Formula & Case & Theory & Remark & Result \\
\hline
fluorinated rutile TiO2(110), with 5.2 terminal F and 5.2 bridging F per nm² & etch step *TiF2 + HCl(g) → *TiF2-Cl + H (on 1 O) (HCl splitting its H-Cl bond), at a site where one Ti atom starts bonded to O at 1.86, O at 1.90, O at 1.90, O at 2.02, F at 1.97, F at 1.97 Å, 1.15 nm² cell & transition-state theory on ωB97M-V//r2SCAN+rVV10 & not checked against measurements; a lower path may exist; a surface atom is also pulled from its site; sensitive to the slab's thickness; the surface is metastable, as it has a lower form & log10 of the rate of crossing the barrier in s⁻¹ (from the gas at 1 Torr, per free site, 25 °C) -22.3; log10 of the rate of crossing the barrier in s⁻¹ (from the gas at 1 Torr, per free site, 250 °C) -11.9; log10 of the rate of crossing the barrier in s⁻¹ (from the gas at 1 Torr, per free site, 600 °C) -6.3; log10 of the rate constant of crossing the barrier in s⁻¹ (from the adsorbed state, 25 °C) -16.4; log10 of the rate constant of crossing the barrier in s⁻¹ (from the adsorbed state, 250 °C) -4.8 \\
amorphous SiO2 with 4.1 OH per nm² & etch step (*O)2SiF2 + H2O(g) → (*O)SiF2(OH) + *OH (H2O breaking the Si-O back bond; once the site has reacted with 1 HF), at a site where one Si atom starts bonded to F at 1.57, F at 1.58, O at 1.59, O at 1.61 Å, 1.45 nm² cell & transition-state theory on rev-vdW-DF2//r2SCAN+rVV10 & r2SCAN+rVV10 missed its lab check on barriers; one patch of a glass that a learned potential made; one site of one small amorphous model; the surface is metastable, as it has a lower form & log10 of the rate of crossing the barrier in s⁻¹ (from the gas at 1 Torr, per free site, 25 °C) -6.6; log10 of the rate of crossing the barrier in s⁻¹ (from the gas at 1 Torr, per free site, 250 °C) -3.0; log10 of the rate of crossing the barrier in s⁻¹ (from the gas at 1 Torr, per free site, 600 °C) -1.0; log10 of the rate constant of crossing the barrier in s⁻¹ (from the adsorbed state, 25 °C) -6.4; log10 of the rate constant of crossing the barrier in s⁻¹ (from the adsorbed state, 250 °C) 1.5; log10 of the rate constant of crossing the barrier in s⁻¹ (from the adsorbed state, 600 °C) 5.7 \\
H-terminated Si(100)-(2×1), one H per dimer atom & etch step (*Si)SiF3 + HF(g) → *SiH + SiF4(g) (HF breaking the last Si-Si back bond; once the site has reacted with 2 HF), surface area of 1.18 nm² per cell & transition-state theory on rev-vdW-DF2//r2SCAN+rVV10 & r2SCAN+rVV10 missed its lab check on barriers & log10 of the rate of crossing the barrier in s⁻¹ (from the gas at 1 Torr, per free site, 25 °C) -17.2; log10 of the rate of crossing the barrier in s⁻¹ (from the gas at 1 Torr, per free site, 250 °C) -8.8; log10 of the rate of crossing the barrier in s⁻¹ (from the gas at 1 Torr, per free site, 600 °C) -4.2; log10 of the rate constant of crossing the barrier in s⁻¹ (from the adsorbed state, 25 °C) -10.8; log10 of the rate constant of crossing the barrier in s⁻¹ (from the adsorbed state, 250 °C) -1.2 \\
clean Si(001)-2x1 & reaction SnH4(g) → SnH3* + H* (dissociative adsorption; SnH3 goes to the Ge atom and H to the Si atom) at the two atoms of one dimer (bare Si and bare Ge), A = 2.36 nm² per surface cell & transition-state theory on rev-vdW-DF2//r2SCAN+rVV10 & r2SCAN+rVV10 missed its lab check on barriers; a barrierless path may exist & log10 of the rate of crossing the barrier in s⁻¹ (from the gas at 1 Torr, per free site, 800 °C) 4.4; log10 of the rate of crossing the barrier in s⁻¹ (from the gas at 1 Torr, per free site, 1000 °C) 4.2; log10 of the rate constant of crossing the barrier in s⁻¹ (from the adsorbed state, 400 °C) 11.4; log10 of the rate constant of crossing the barrier in s⁻¹ (from the adsorbed state, 600 °C) 11.6; log10 of the rate constant of crossing the barrier in s⁻¹ (from the adsorbed state, 800 °C) 11.7; log10 of the rate constant of crossing the barrier in s⁻¹ (from the adsorbed state, 1000 °C) 11.7 \\
otherwise H-terminated Si$_{0.75}$Ge$_{0.25}$(001)-(2×1), coherently strained to Si (−1.0% strain) & reaction SiH2Cl2(g) → SiH2Cl* + Cl* (dissociative adsorption) at the two atoms of one dimer (bare Ge and bare Ge), A = 2.36 nm² per surface cell & transition-state theory on HSE06-D3(BJ)//r2SCAN+rVV10 with a ωB97M-V cluster correction & r2SCAN+rVV10 missed its lab check on barriers; one random arrangement of the alloy & log10 of the rate of crossing the barrier in s⁻¹ (from the gas at 1 Torr, per free site, 400 °C) 1.2; log10 of the rate of crossing the barrier in s⁻¹ (from the gas at 1 Torr, per free site, 600 °C) 1.3; log10 of the rate of crossing the barrier in s⁻¹ (from the gas at 1 Torr, per free site, 800 °C) 1.4; log10 of the rate of crossing the barrier in s⁻¹ (from the gas at 1 Torr, per free site, 1000 °C) 1.5; log10 of the rate constant of crossing the barrier in s⁻¹ (from the adsorbed state, 400 °C) 8.4; log10 of the rate constant of crossing the barrier in s⁻¹ (from the adsorbed state, 600 °C) 9.2 \\
H/Ge(111) & reaction BCl3(g) + H* → BCl2* + HCl(g) (exchange with a surface group; the two bonds swap partners) at a surface Ge atom, A = 1.25 nm² per surface cell & transition-state theory on r2SCAN+rVV10 & not checked against measurements & log10 of the rate of crossing the barrier in s⁻¹ (from the gas at 1 Torr, per free site, 300 °C) -8.0; log10 of the rate of crossing the barrier in s⁻¹ (from the gas at 1 Torr, per free site, 400 °C) -6.5; log10 of the rate of crossing the barrier in s⁻¹ (from the gas at 1 Torr, per free site, 500 °C) -5.3; log10 of the rate constant of crossing the barrier in s⁻¹ (from the adsorbed state, 300 °C) 1.4; log10 of the rate constant of crossing the barrier in s⁻¹ (from the adsorbed state, 400 °C) 3.1; log10 of the rate constant of crossing the barrier in s⁻¹ (from the adsorbed state, 500 °C) 4.4 \\
beta-Si$_{3}$N$_{4}$ (0001) surface, 6.0 OH/nm² + 6.0 NH/nm² & reaction O-H* + HfCl4 → O-HfCl3* + HCl (first ligand exchange), A = 1.50 nm² per surface cell & transition-state theory on HSE06-D3(BJ)//r2SCAN+rVV10 & r2SCAN+rVV10 missed its lab check on barriers; a lower path may exist; the products lie above the transition state & log10 of the rate of crossing the barrier in s⁻¹ (from the gas at 1 Torr, per free site, 200 °C) -0.8; log10 of the rate of crossing the barrier in s⁻¹ (from the gas at 1 Torr, per free site, 300 °C) -0.7; log10 of the rate of crossing the barrier in s⁻¹ (from the gas at 1 Torr, per free site, 400 °C) -0.5; log10 of the rate constant of crossing the barrier in s⁻¹ (from the adsorbed state, 100 °C) -3.6; log10 of the rate constant of crossing the barrier in s⁻¹ (from the adsorbed state, 200 °C) -0.3; log10 of the rate constant of crossing the barrier in s⁻¹ (from the adsorbed state, 300 °C) 1.9 \\